nickel copper carbide (Ni6Cu2C) [Fm-3m, No. 225] (on the lattice of Ni6Zn2C) was studied in revTPSS, where its electronic DOS in a window of about ±0.2 eV centered on the Fermi energy equals 1.045 states/eV per atom. intermetallic NbRuZn2 [P4/mmm, No. 123] was studied in DFT-LDA, where its electronic DOS in a window of about ±0.2 eV centered on the Fermi energy equals 0.665 states/eV per atom and its ⟨v_F⟩ equals 5.014 10⁵ m/s. Within SG4, scandium zirconium magnesium nitride (ScZr2MgN) [P4/mmm, No. 123] (on the lattice of ScZr2ZnN) is found to have an electronic DOS in a window of about ±0.2 eV centered on the Fermi energy of 0.449 states/eV per atom. Within r2SCAN+rVV10, intermetallic Ni2AgCuIn2 [P3m1, No. 156] (-3% biaxial strain in the (11-20) plane, other dimensions held) is found to have an electronic DOS in a window of about ±0.2 eV centered on the Fermi energy of 0.419 states/eV per atom, a ΔE vs. the undeformed cell of 27.41 meV/atom and a ⟨σ_∥⟩ (tension positive) of -10.90 GPa. Y3AgGa2 [P4/mmm] was studied in DFT (r2SCAN), where its electronic DOS in a window of about ±0.2 eV centered on the Fermi energy equals 0.613 states/eV per atom. intermetallic Cu8Co [I4/mmm, No. 139] was studied in vdW-DF-cx, where its electronic DOS in a window of about ±0.2 eV centered on the Fermi energy equals 0.718 states/eV per atom, its spin polarization P close to the Fermi level equals -59.01 % and its maximum local spin moment equals 1.181 Bohr magnetons. intermetallic La2Ag2Al [Immm, No. 71] was studied in BEEF-vdW, where its electronic DOS in a window of about ±0.2 eV centered on the Fermi energy equals 1.007 states/eV per atom. Within DFT (PBEsol), MgLa2Zn [Fm-3m] is found to have an electronic DOS in a window of about ±0.2 eV centered on the Fermi energy of 0.953 states/eV per atom, a ⟨v_F⟩ of 3.767 10⁵ m/s, a Hill shear modulus of 23.23 GPa, a Hill Young's modulus E_H of 59.09 GPa, a C11 of 57.28 GPa and a C12 of 36.13 GPa. Within optB86b-vdW, intermetallic Hf2MoIn [P4/mmm, No. 123] is found to have an electronic DOS in a window of about ±0.2 eV centered on the Fermi energy of 0.566 states/eV per atom and a ⟨v_F⟩ of 4.215 10⁵ m/s. titanium vanadium indium carbide (TiV3In2C2) [P3m1, No. 156] was studied in MS0, where its electronic DOS in a window of about ±0.2 eV centered on the Fermi energy equals 0.570 states/eV per atom. intermetallic MgHfRuAu [F-43m, No. 216] (on the lattice of MgHfRuRh) was studied in rSCAN, where its electronic DOS in a window of about ±0.2 eV centered on the Fermi energy equals 0.497 states/eV per atom and its ⟨v_F⟩ equals 5.901 10⁵ m/s. Within LDA+U, ruthenium cobalt lead oxide (RuCoPbO6) [P312, No. 149] is found to have an electronic DOS in a window of about ±0.2 eV centered on the Fermi energy of 0.494 states/eV per atom, a spin polarization P close to the Fermi level of 11.04 % and a maximum local spin moment of 0.491 Bohr magnetons. TiTaNb6 [Amm2] (on the lattice of TiTaW6) was studied in hybrid DFT (HSE06), where its electronic DOS in a window of about ±0.2 eV centered on the Fermi energy equals 1.022 states/eV per atom. InB2P2Sb [P3m1, No. 156] was studied in DFT (r2SCAN), where its electronic DOS in a window of about ±0.2 eV centered on the Fermi energy equals 0.090 states/eV per atom. TiVCN [R3m, No. 160] (at 2.5 GPa) was studied in DFT (r2SCAN), where its electronic DOS in a window of about ±0.2 eV centered on the Fermi energy equals 0.406 states/eV per atom and its ⟨v_F⟩ equals 4.411 10⁵ m/s. Within PBEsol+SOC, W3Ta2C2N3 [P3m1, No. 156] is found to have an electronic DOS in a window of about ±0.2 eV centered on the Fermi energy of 0.219 states/eV per atom.